DFT results

Q: What does r²SCAN give for Mn diffusion along the coincidence interface of Cu(111) with β-Si3N4(0001) (coincidence-site match of 9:1 surface cells, θ = 0°, Si3N4 strain -0.3%, -0.3%) (remark: this method missed its lab check; an idealized interface)?
A: The substitutional manganese energy relative to the most stable manganese state there is 0.00 eV, the substitutional manganese–copper vacancy pair energy relative to the most stable manganese state there is 0.65 eV and the excess energy of interstitial or interstitialcy Mn over the most favorable Mn state there is 0.42 eV.

Task: estimate the GGA-PBEsol result for Mn diffusion along the Cu(111)/N-terminated TiN(111) coincidence interface (coincidence-site match of 4:3 surface cells, θ = 30°, TiN strain -2.4%, -2.4%) (remark: the same calculation in r2SCAN missed its lab check; an idealized interface).
Answer: substitutional manganese energy relative to the most stable manganese state there 0.00 eV and substitutional manganese–copper vacancy pair energy relative to the most stable manganese state there 0.39 eV